Computed values

Formula, Space group, Method, Result
CuLiS3Sn, P21/m, r2SCAN with spin–orbit coupling, "bandgap (r2SCAN, SOC included) 0.46 eV"
CaLaPt2Zn4, Amm2, r2SCAN, number of electrons in occupied 3d states per Zn atom 10; normalized first moment of the occupied Zn 3d projected density of states about E_F -7.29 eV
Ag5AsSe6, C2/m, r2SCAN, interband imaginary permittivity ε″ at 3 eV 11; interband imaginary permittivity ε″ at 5 eV 6.1
AgPb2S5U, Cmc21, r2SCAN+rVV10, average volume per atom 24.6 Å^3/atom
Pd3Rb2S6U, Fmmm, r2SCAN, number of electrons in occupied 4p states per Rb atom 6.0; centre of gravity of the occupied Rb 4p states with respect to the top of the valence band -11.29 eV; number of electrons in occupied 4d states per Pd atom 8.9; centre of gravity of the occupied Pd 4d states with respect to the top of the valence band -3.27 eV; number of electrons in occupied 6d states per U atom 2.5; number of electrons in occupied 5f states per U atom 2.8
La2Pt3RuSi4, P-4m2, r2SCAN, absorption cross section per unit volume of a small sphere in water from 400 to 700 nm 16 μm²/μm³; absorption cross section per unit volume of a small sphere in water from 700 to 1350 nm 6.2 μm²/μm³
AgBiNa2, Cmcm, r2SCAN+rVV10, m_e* (DOS) 0.34 mₑ; conduction band effective density of states N_c at room temperature 4.9e+18 cm^-3; ΔE to next CB 0.12 eV; effective hole mass 0.49 mₑ; density of states effective mass of holes 0.55 mₑ; hole effective density of states (Nv) at room temperature 1e+19 cm^-3
Ba7Ge9In4, Fmm2, r2SCAN, N(E_F) 0.50 per eV per atom